First-principles data

DFT (PBEsol) predicts that the (101) surface of IrHfGe [Pnma, No. 62] has a specific surface energy of 2.04 J m⁻².